First-principles data

r2SCAN predicts that Ta2VC3 (C2/c, monoclinic) has a density of states N(E) averaged over approximately E_F ± 0.4 eV of 0.422 states/eV per atom and an energy relative to the Immm ordering of -2.601 meV per atom.
PET-OMAD-S (machine-learned potential) gives ZrSn2PtSe8 (C2/m, monoclinic) a G_VRH of 19.62 GPa, an isotropic Young's modulus in the Voigt–Reuss–Hill (VRH) scheme of 48.43 GPa, a Poisson's ratio ν_H in the Hill approximation of 0.234, a longitudinal sound speed in the polycrystalline material of 2.966 km s⁻¹, a polycrystalline shear wave velocity of 1.747 km s⁻¹ and a Debye characteristic temperature from elastic data of 197.5 K.
r2SCAN gives TaW3Ag (Cm, monoclinic) (under 2.5 GPa) a lattice parameter along the a axis of 13.31 angstrom, a lattice parameter b of 4.569 angstrom, a lattice parameter c of 2.709 angstrom, a ρ_calc of 17.07 g/cm3, a mean nearest-neighbour distance of 2.709 angstrom and a shortest bond length from Ag to its first coordination sphere of 2.709 angstrom.
PBE predicts that ZrCoSb (F-43m) (on the lattice of ZrCoBi) has a mean nearest-neighbour distance of 2.695 angstrom and an average distance from the Sb site to its 4 nearest neighbors of 2.695 angstrom.